compound	case	theory	nearest-neighbour Ti–Ni spacing (minimum) [Å]	nearest-neighbour Ti–Al spacing (minimum) [Å]	q_Bader(Ti solute) [e]	solute-induced expansion normal to the boundary (relative to the clean boundary) [Å]
Ti_Al at the Σ7 (321)[-111] STGB in CsCl-type NiAl	1.09 at/nm² of solute	DFT (r2SCAN)	2.44	2.73	1.41	0.01